Sr2Pt3AuZn4 (#115) / r2SCAN / reflectivity for light of wavelength 450 nm 51 % / reflectivity for light of wavelength 550 nm 65 % / reflectivity for light of wavelength 633 nm 66 % / reflectivity for light of wavelength 650 nm 66 %
MnCo2ZnN (#123) / r2SCAN / reflectivity for light of wavelength 450 nm 39 % / reflectivity for light of wavelength 550 nm 44 % / reflectivity for light of wavelength 633 nm 50 % / reflectivity for light of wavelength 650 nm 52 %
CaPd2As (#62) / r2SCAN / reflectivity for light of wavelength 450 nm 45 % / reflectivity for light of wavelength 550 nm 42 % / reflectivity for light of wavelength 633 nm 47 % / reflectivity for light of wavelength 650 nm 47 %
InZr4Te8 (#166) / r²SCAN+rVV10 / reflectivity for light of wavelength 450 nm 28 % / reflectivity for light of wavelength 550 nm 30 % / reflectivity for light of wavelength 633 nm 42 % / reflectivity for light of wavelength 650 nm 44 %
CaAg2ZnGa (#44) / r2SCAN / reflectivity for light of wavelength 450 nm 68 % / reflectivity for light of wavelength 550 nm 80 % / reflectivity for light of wavelength 633 nm 75 % / reflectivity for light of wavelength 650 nm 74 %
NiRh3B3 (#148) / r2SCAN / reflectivity for light of wavelength 450 nm 45 % / reflectivity for light of wavelength 550 nm 48 % / reflectivity for light of wavelength 633 nm 48 % / reflectivity for light of wavelength 650 nm 49 %
Ta2NiS6 (#12) / r²SCAN+rVV10 / reflectivity for light of wavelength 450 nm 34 % / reflectivity for light of wavelength 550 nm 33 % / reflectivity for light of wavelength 633 nm 32 % / reflectivity for light of wavelength 650 nm 32 %
Sc4Co3Pt (#166) / r2SCAN / reflectivity for light of wavelength 450 nm 45 % / reflectivity for light of wavelength 550 nm 48 % / reflectivity for light of wavelength 633 nm 51 % / reflectivity for light of wavelength 650 nm 50 %